First-principles data

crystal	case	theory	remark	result
O vacancy near the interface of an Al2O3 and SiO2 bilayer on Si(001), Al2O3 outermost	0.0 Å into the amorphous SiO2 from interface 4, the lower (001) face of Si against SiO2, at a site bonded to 2 Si, Fermi level at the VBM of Si, against O2 molecules	hybrid DFT (HSE06)	one site in one model; not checked against measurements	defect formation energy in charge state 0 4.51 eV
aqueous Si-N scission with HF2⁻ as the etching species (SiF3-NHSi(CH3)3 cluster for SiCN)	3 further explicit waters, etchant at 1 mol/L, associative path	LC-ωPBE-D3(BJ)/SMD//B3LYP-D4	this method missed its lab check	free-energy change at 25 °C on going from the separated reactants to the fourth transition state (in which Si–N breaks and H is transferred) -5.6 kJ/mol; relative free energy of the product complex (PC) at 25 °C, with the sum of the isolated reactants set to zero -78.1 kJ/mol
oxygen vacancy (V_O) close to the interface between amorphous Al2O3 and amorphous SiO2	5.2 Å into the amorphous Al2O3 from interface 1, total charge +2, reaction: H in the O vacancy + H on a nearby anion → the vacancy + H2	HISS	one path at one site in one model; the vacancy has moved by the end; an end point may not be fully relaxed; may include a change elsewhere in the stack; not checked against measurements	reverse barrier 1.40 eV; energy of the final state relative to the initial state -0.83 eV
bixbyite In2O3	Zn_In–H_i center, on the In site with 6 O neighbours at a mean 2.19 Å, net spin 1 μB at charge +1 and 0 μB at charge 0, in a metastable form at charge +1	DD-r²SCAN	such values missed their lab check	free-to-bound emission linewidth at 0 K (electron capture in charge state +1) 0.53 eV